Simulation summary

## a free-standing (001) film of 12 cation layers cut from polar orthorhombic (Pca21) Hf0.5Zr0.5O2, polar axis c, Hf and Zr in alternate planes, with 2 H2O taken up on each face and 1 × (H⁺ taken off on the positive face and H⁺ added on the negative face) per 26 Å² cell
r2SCAN+rVV10 results
remark: not checked against measurements
cation interlayer distance d_7,8, counted from the positive polar face: 2.528 Å
cation interlayer distance d_8,9, counted from the positive polar face: 2.529 Å
cation interlayer distance d_9,10, counted from the positive polar face: 2.528 Å
cation interlayer distance d_10,11, counted from the positive polar face: 2.535 Å
cation interlayer distance d_11,12, counted from the positive polar face: 2.518 Å

## unsupported (001) slab of rutile TiO2 (space group P42/mnm) containing 10 cation layers, biaxial strain ε = -2%, bare surfaces
r2SCAN+rVV10 results
remark: not checked against measurements
interplanar spacing of cation planes 7 and 8, indexed from the surface with the higher vacuum energy level: 1.076 Å
interplanar spacing of cation planes 8 and 9, indexed from the surface with the higher vacuum energy level: 2.086 Å
interplanar spacing of cation planes 9 and 10, indexed from the surface with the higher vacuum energy level: 0.825 Å

## free-standing (011) slab of polar orthorhombic (Pca21) HfO2 with 8 cation layers, 1 by 2 cell, polar axis c, positive face takes up 3 OH⁻ and negative face an equal number of H⁺ per 74 Å² cell
r2SCAN+rVV10 results
remark: not checked against measurements; it may have no barrier to the lower form; only metastable
cation interlayer distance d_7,8, counted from the positive polar face: 1.666 Å

## free-standing (001) slab of polar orthorhombic (Pca21) ZrO2 with 12 cation layers, polar c axis, bare surfaces, positive and negative faces defined by the polarization before relaxation
r2SCAN+rVV10 results
remark: not checked against measurements; the film left that phase as it relaxed, and what it became depends on the search
cation interlayer distance d_7,8, counted from the positive polar face: 2.326 Å
cation interlayer distance d_8,9, counted from the positive polar face: 2.846 Å
cation interlayer distance d_9,10, counted from the positive polar face: 2.319 Å
cation interlayer distance d_10,11, counted from the positive polar face: 2.850 Å
cation interlayer distance d_11,12, counted from the positive polar face: 2.276 Å